Computed values

* rhombohedral CaAl2B2O7 (space group R32): SCAN electron band mass 0.54 m0